Formula	Symmetry	System	Method	Result
pyrite-type osmium disulfide	-	neutral antisite Os on the S sublattice (Os_{S}), supercell size: 24 atoms	LDA	total spin moment m_s of the cell 0.002 Bohr magnetons; largest on-site spin moment 0.000 Bohr magnetons
Cd3SeTe2	P3m1	(11-20) surface, 4.5 Å film	LDA	IP 5.59 eV